Calculations on SrB5C2N2H3 (#36) with a calculation of effective masses (r²SCAN on HSE06's structure, without spin-orbit coupling) yield an average hole effective mass of 0.78 mₑ, a lowest hole effective mass in any crystal direction of 0.43 mₑ, a m*_DOS,h of 3.03 mₑ, an energy separation to the next band at the valence band maximum of 0.53 eV, a smallest energy separation to the next band among states near the valence band maximum of 0.40 eV and a depth of the highest opposite-spin valence state below the valence band maximum of 0.00 eV.
With r²SCAN+rVV10, without spin-orbit coupling, averaged at 300 K, over all directions, we obtain for Cs2Ge2Se5 (#121) an average hole effective mass of 1.14 mₑ.
Calculations on La2ThHfO7 (#63) with r²SCAN+rVV10, without spin-orbit coupling, averaged at 300 K, over all directions yield an average hole effective mass of 3.01 mₑ.
With r²SCAN+rVV10, averaged at 300 K, we obtain for InBrCl2 (Cccm) an average hole effective mass of 1.65 mₑ.
With r²SCAN, averaged at 300 K, over all directions, we obtain for MgZn2Be3S6 (#33) an average hole effective mass of 1.18 mₑ.
With r²SCAN, without spin-orbit coupling, averaged at 300 K, over all directions, we obtain for Mg9Zn2GaSe12 (#8) an average hole effective mass of 1.61 mₑ.
Calculations on Ag16Cd7PdSi8Se24S8 (#8) with r²SCAN, without spin-orbit coupling, averaged at 300 K, over all directions yield an average hole effective mass of 1.05 mₑ.
Calculations on SrMg2As2 (#164) with r²SCAN, without spin-orbit coupling, averaged at 300 K, over all directions yield an average hole effective mass of 0.63 mₑ.
Calculations on NaDyO2 (#166) with r²SCAN, averaged at 300 K, over all directions yield an average hole effective mass of 2.99 mₑ.
Calculations on BeSiN2 (#33) with r²SCAN, averaged at 300 K, over all directions yield an average hole effective mass of 1.58 mₑ.
Calculations on ScSbO4 (#30) with r²SCAN+rVV10, averaged at 300 K yield an average hole effective mass of 4.05 mₑ.
Calculations on SnGe4O(AsO4)6 (R-3) with r²SCAN+rVV10, averaged at 300 K yield an average hole effective mass of 4.63 mₑ.
With r²SCAN, averaged at 300 K, over all directions, we obtain for Tl4Sr8AlNb10ReO40 (P4/m) an average hole effective mass of 7.47 mₑ.
Calculations on SrCu2GeSe4 (#40) with r²SCAN, without spin-orbit coupling, averaged at 300 K, over all directions yield an average hole effective mass of 1.04 mₑ.
With r²SCAN+rVV10, without spin-orbit coupling, averaged at 300 K, over all directions, we obtain for MgBeTe2 (#33) an average hole effective mass of 0.76 mₑ.
Calculations on tetragonal SiS2 with r²SCAN+rVV10, without spin-orbit coupling, averaged at 300 K, over all directions yield an average hole effective mass of 1.29 mₑ.
Calculations on Dy3CdO2(BH4)2Br4F (#6) with r²SCAN+rVV10, averaged at 300 K yield an average hole effective mass of 2.87 mₑ.
Calculations on CsKAgNbS4 (#43) with r²SCAN+rVV10, without spin-orbit coupling, averaged at 300 K, over all directions yield an average hole effective mass of 3.13 mₑ.
Calculations on AsS3 (P4132) with r²SCAN+rVV10, without spin-orbit coupling, averaged at 300 K, over all directions yield an average hole effective mass of 2.46 mₑ.
Calculations on ZnGa2SiN4 (#31) with r²SCAN, without spin-orbit coupling, averaged at 300 K, over all directions yield an average hole effective mass of 1.39 mₑ.
Calculations on LiMg2AlV4O8 (#21) with r²SCAN+U, without spin-orbit coupling, averaged at 300 K, over all directions yield an average hole effective mass of 2.08 mₑ.
Calculations on ordered Mg0.8Zn0.2S (#4) with r²SCAN, averaged at 300 K, over all directions yield an average hole effective mass of 1.50 mₑ.
Calculations on LiBiTiO4 (P21/c) with r²SCAN+rVV10, without spin-orbit coupling, averaged at 300 K, over all directions yield an average hole effective mass of 2.31 mₑ.
With r²SCAN+rVV10, without spin-orbit coupling, averaged at 300 K, over all directions, we obtain for CaTe (#194) an average hole effective mass of 0.39 mₑ.
Calculations on Zn8Ge6IrNbO24 (#2) with r²SCAN, without spin-orbit coupling, averaged at 300 K, over all directions yield an average hole effective mass of 7.91 mₑ.
With a calculation of effective masses (r²SCAN on HSE06's structure, without spin-orbit coupling), we obtain for PbMg4Zn14Sn3Te2O32 (#5) an average hole effective mass of 5.68 mₑ, a lowest hole effective mass in any crystal direction of 3.64 mₑ, a maximum eigenvalue of the hole effective-mass tensor of 9.19 mₑ, a m*_DOS,h of 4.20 mₑ, an energy separation to the next band at the valence band maximum of 0.08 eV and a smallest energy separation to the next band among states near the valence band maximum of 0.00 eV.
Calculations on Ga2S3 (#82) with r²SCAN+rVV10, without spin-orbit coupling, averaged at 300 K, over all directions yield an average hole effective mass of 9.61 mₑ.
Calculations on ordered Cs1.5K0.5TeO3 (#150) with r²SCAN, without spin-orbit coupling, averaged at 300 K, over all directions yield an average hole effective mass of 2.99 mₑ.
With r²SCAN, averaged at 300 K, over all directions, we obtain for LiGaS2 (#156) an average hole effective mass of 1.82 mₑ.
Experimentally, SiC (4H, P63mc) has a hole mass of 1 m_e (density-of-states). Calculations on SiC (#58) with r²SCAN, averaged at 300 K, over all directions yield an average hole effective mass of 1.19 mₑ.
Calculations on KYS2 (R-3m) with r²SCAN+rVV10, without spin-orbit coupling, averaged at 300 K, over all directions yield an average hole effective mass of 0.88 mₑ.
Calculations on Na2BeSiSe4 (#7) with r²SCAN, averaged at 300 K, over all directions yield an average hole effective mass of 1.07 mₑ.